Computed values

DFT-LDA gives NaCa3Bi2H (space group Immm) an average electron effective mass of 0.55 m0.
MS1 predicts that GeGaSbSe (space group P3m1) (remark: doubtful: the result may owe much to the strain of another method's geometry) has an average electron effective mass of 0.16 m0.
HISS predicts that CsCrSe2 (space group R-3m) has an average electron effective mass of 0.40 m0.
OFR2 predicts that MgZn4S3Te2 (space group R3m) has an average electron effective mass of 0.16 m0.
vdW-DF-cx gives InGeTe3 (space group P-31m) (remark: doubtful: the gap is so narrow that the bands may be inverted) an average electron effective mass of 0.34 m0.
r2SCAN+D3(BJ) predicts that ZrSHCl (space group R3m) has an average electron effective mass of 1.02 m0.
r2SCAN meta-GGA gives ordered Sr0.8Ca0.2Te (space group I4/mmm) (remark: doubtful) an average electron effective mass of 0.36 m0.
r2SCAN meta-GGA predicts that Zr3Pt2NiGe3 (space group Imm2) has an average electron effective mass of 0.95 m0.
HSE06 hybrid DFT gives BaMgSe2O8 (space group R-3) an average electron effective mass of 0.50 m0.
HSE12s predicts that BeZnS2 (space group Pmn21) has an average electron effective mass of 0.38 m0.
rVV10 predicts that InSbTe3 (space group Pnma) (remark: doubtful: the gap is so narrow that the bands may be inverted) has an average electron effective mass of 0.20 m0.
r2SCAN meta-GGA predicts that Sr3CoC3PN2 (space group Pm) has an average electron effective mass of 1.10 m0.